DFT results

crystal & system & method & remark & result \\
\hline
Fm-3m Pd(111) on Fm-3m Rh(111) & - & r²SCAN+rVV10 & - & work of separation 4.34 J/m²; shortest distance across 2.71 Å; contact potential 0.17 eV \\
LuNiSb (110)/cubic HfO$_2$ (110) & - & r²SCAN+rVV10 & - & work of separation 2.08 J/m²; shortest distance across 2.07 Å; interface dipole 1.75 eV \\
rhombohedral Al$_2$O$_3$ (01-12)/Ca$_2$V$_2$O$_7$ (100) junction & - & r²SCAN+rVV10 with HSE06 band edges & - & valence offset (film less substrate) 0.78 eV; conduction offset (film less substrate) 4.47 eV \\
Cr (110)/Si$_2$N$_2$O (010) interface & - & r²SCAN+rVV10 & this method failed its lab check & work of separation 2.97 J/m²; work of adhesion (at most twice the metal's surface energy) 2.97 J/m²; contact angle 93 degrees \\
amorphous Ga0.9Hf0.1O1.33N0.15 on Ge & - & r²SCAN with hybrid band edges & a learned potential made the glass; this method failed its lab check & electron barrier 0.589 eV; hole barrier 3.138 eV \\
As in place of Si at the interface of NiSi2(111) on Si(111), type A & 1.95×10¹⁴ per cm² & HSE & an idealized interface; the same calculation in r2SCAN failed its lab check & segregation energy (from the interior of Si) -0.53 eV; segregation energy (from the interior of NiSi2) -0.79 eV; partition energy (inside NiSi2 less inside Si) 0.26 eV; shift of the electron barrier (doped less clean) -0.66 eV \\
P-3m1 TiTe2(0001) on Fm-3m Pb(111) & - & r²SCAN+rVV10 & - & work of separation 0.60 J/m²; shortest distance across 3.27 Å; contact potential 1.23 eV \\
TiH$_2$ (101)/hexagonal La (0001) & - & r²SCAN+rVV10 & - & work of separation 2.02 J/m²; shortest distance across 2.37 Å; contact potential 0.71 eV \\
largely disordered LuRe/amorphous HfO$_2$, interfacial oxygen 4.5 nm⁻² & - & r²SCAN with HSE06 band edges & a learned potential made the glass; doubtful & hole barrier 4.53 eV \\
InAs (110) contacted by Rh & - & r²SCAN with HSE06 band edges & this method failed a lab check: a barrier's change between two contacts on one III–V crystal; this method failed a lab check: a barrier's change between two nitrides or other such compounds on Si or Ge & electron barrier -0.51 eV; hole barrier 0.76 eV \\
YCuO$_2$ (11-20)/Te (10-10) & - & r²SCAN+rVV10 & - & work of separation 0.49 J/m²; shortest distance across 2.75 Å; interface dipole -0.45 eV \\
HfSi$_2$ (010)/IrSb$_3$ (110) & - & r²SCAN+rVV10 & - & shortest distance across 2.34 Å \\